Simulation summary

Fe3Co4Ge2 (space group P-3m1), In substituting for Ge, 1 in 8 by DFT-r2SCAN → lattice constant a 4.039 Å, lattice parameter c 7.523 Å, average distance from the dopant site to its 8 nearest neighbors 2.570 Å, change in average atomic volume 1.683 %
IrCo2 (space group No. 12), (100) surface plane, 8.9 Å film by DFT (LDA) → WF 4.8 eV
potassium metaniobate (KNbO3) (space group No. 99), Ru_Nb center, 1 in 8 by DFT-HSE06 (remark: doubtful: it includes the strain energy of another functional's geometry) → substitution energy 7.2 eV
Ge3N4 (space group I41/amd), Cu substituting for Ge (4-fold site), 1 in 12 by TPSS → calculated largest gap near EF 1.642 eV, calculated occupied-unoccupied gap 0.000 eV